First-principles data

[PBEsol] CuNiTe (110) (space group F-43m), 6.1 Å thick layer: density of states within about 0.2 eV of the Fermi energy = 0.806 states/eV per atom
[HSE06] Ga₄PdSc₅ (110) (space group P4/mmm), 9.4 Å thick layer: density of states within about 0.2 eV of the Fermi energy = 0.562 states/eV per atom